Simulation summary

| Compound | System | Functional | Remark | Result |
|---|---|---|---|---|
| BaTiO3 in the perovskite structure with 1 Nb and 1 N substituting for Ti and O, respectively, per 8 f.u. | minimum-energy configuration among those examined, no residual stress, sp. gr. Cm | r2SCAN+rVV10 | not checked against measurements | maximum atomic displacement of O relative to its ideal position 0.06 Å; maximum atomic displacement of N relative to its ideal position 0.02 Å |
| perovskite BaZrO3 supercell of 8 formula units with 2 Ba replaced by Na and 1 O removed | most stable configuration found, fully relaxed cell, orthorhombic Pmm2 | r2SCAN+rVV10 | not checked against measurements | maximum atomic displacement of O relative to its ideal position 0.34 Å |
| 16-formula-unit rock-salt MgO supercell with 1 Ga_Mg and 1 Li_Mg | most stable configuration found, cell and ions fully relaxed, I4/mmm symmetry | r2SCAN+rVV10 | not checked against measurements | maximum atomic displacement of O relative to its ideal position 0.12 Å |